{"compound": "V6MoFe intermetallic", "space_group": "Pm-3", "system": "neutral vanadium-on-Fe antisite defect, 32-atom cell, from the pure elements", "method": "SCAN+rVV10", "remark": "doubtful: it includes the strain energy of another functional's geometry", "formation energy [eV]": 0.37}
{"compound": "strontium rhodium phosphide SrRh2P2", "space_group": "P3_221", "system": "substitutional Ru impurity at the Rh site (site 2 of 2), 1 in 12", "method": "PBEsol", "substitution energy [eV]": 0.53}
{"compound": "BaCa4Te5", "space_group": "C2/m", "method": "LDA", "remark": "doubtful: it includes the strain energy of another functional's geometry", "formation energy [eV/atom]": -1.67}
{"compound": "hafnium niobium oxide HfNbO4", "space_group": "P-42_1m", "method": "HSE06", "remark": "doubtful: the run may have ended in a false, metastable or unconverged electronic or spin state", "density of states within about 0.4 eV of the Fermi level [states/eV per atom]": 0.367}
{"compound": "Ba2Ga3Sn intermetallic", "space_group": "Pmm2", "method": "HSE06", "density of states within about 0.4 eV of the Fermi level [states/eV per atom]": 0.361}
{"compound": "rhombohedral chromium(III) iodide", "system": "nanosheet, 1 layer", "method": "rVV10", "magnetic moment [μB/atom]": 0.75}
{"compound": "HfTiNi2Si8", "space_group": "P1", "system": "neutral Ni vacancy (5-fold site), 36-atom cell, from the pure elements", "method": "rMS-RPBEl", "remark": "doubtful: it includes the strain energy of another functional's geometry", "formation energy [eV]": 1.32}
{"compound": "MnRuNiGa intermetallic", "space_group": "F-43m", "method": "MACE-MPA-0 (machine-learned potential)", "bulk modulus [GPa]": 179}
{"compound": "yttrium iron silicide YFeSi", "space_group": "P4/nmm", "system": "neutral Y vacancy, 24-atom cell", "method": "r2SCAN", "mean outward shift of the defect site's first shell of neighbours [Å]": -0.008, "largest shift of a host atom [Å]": 0.089}
{"compound": "sodium cadmium vanadium oxide NaCdVO4", "space_group": "Cmcm", "system": "substitutional P impurity at the O site (2-fold site), 1 in 16", "method": "r2SCAN", "net spin moment of the cell [μB]": 1}
{"compound": "scandium gallium nitride ScGa2N3", "space_group": "Cmc2_1", "method": "r2SCAN", "formation energy [eV/atom]": -1.03}
{"compound": "D019 Mn3Ge", "system": "substitutional Pt impurity at the Ge site, 1 in 6", "method": "PBEsol", "density of states within about 0.4 eV of the Fermi level [states/eV per atom]": 1.204, "spin polarisation near the Fermi level [%]": 38.32, "net spin moment of the cell [μB]": 19.97, "largest spin moment on one atom [μB]": 1.535}